DFT results

compound  system  functional  remark  principal ⁷³Ge hyperfine value (smallest in size) [MHz]  principal ⁷³Ge hyperfine value (middle in size) [MHz]  principal ⁷³Ge hyperfine value (largest in size) [MHz]
diamond-cubic germanium  vanadium interstitial, at the measured lattice, charge +1, spin 2, about Td symmetry, nucleus: Ge with 4 Ge at 2.44 to 2.45 Å, 6.19 Å from the atom with the most spin, mean of 12 alike  HSE06  a mean over unlike nuclei or directions; the isotropic part lacks core polarization  -0.85  -0.86  -0.94